Computed values

Compound, Symmetry, System, Functional, Result
palladium nickel germanide PdNiGe, "P4/nmm, #129", under uniaxial strain of +0.5% in the [110] direction, DFT-PBEsol, mean atomic volume 13.3 Å³/atom
Rb₂CsKAg₄S₄, "C2/m, #12", ε_biax = +2% in the (100) plane, DFT (r2SCAN), softest optical mode frequency at q = 0 (negative if unstable) 46.66 cm-1